hydroxylated α-Al2O3(0001) surface with 15.3 bridging OH groups per nm², band of the bend of OH bonded to two Al (mixed with the wag of CH2 bonded to C and Ru; the 2nd highest in wavenumber of 3 such; one mode per cell) at the reacting site after the step Ru(dmbd)(CO)3 → Ru(dmbd)(CO)2* + CO (dmbd = 2,3-dimethylbutadiene), 1.4 nm² cell; PBEsol (remark: such values missed their lab check in r2SCAN+rVV10; the product may have lower forms); ω_harm: 823 cm-1
one Mn atom on a free-standing octahedral (1T) SnS2 monolayer missing one S atom from the upper face and a nearest S atom from the lower face; RPBE on r2SCAN+rVV10 geometries (remark: the same calculation in r2SCAN+rVV10 missed its lab check; a lower state that displaces an atom of the sheet isn't counted); most favorable site energy, adatom on the perfect sheet as reference: -0.46 eV